- MgO, vacancy–Ga defect pair (V<sub>Mg</sub>–Ga<sub>Mg</sub>), charge +1, spin 1, about C2v symmetry, nucleus: Mg with 6 O at 2.01 to 2.23 Å, 2.23 Å from the atom with the most spin, mean of 2 alike: PBEsol on HSE06 geometries (remark: the isotropic part lacks core polarization) isotropic HFCC of magnesium-25 1.41 MHz, axial component b of the ²⁵Mg hyperfine tensor (A<sub>∥</sub> = A<sub>iso</sub> + 2b) -0.26 MHz